{"formula": "reaction NH3* → NH2* + H* on Ru(10-15) precovered with 1.2 DMBD per nm²", "case": "1.69 nm² cell, dmbd: 2,3-dimethylbutadiene", "xc": "optB88-vdW//rev-vdW-DF2", "remark": "the same calculation in rev-vdW-DF2 missed its lab check on clean surfaces' barriers; the clean surface's cell may differ in width", "transition-state energy relative to that on the clean surface, both referenced to the gas phase [eV]": 0.03}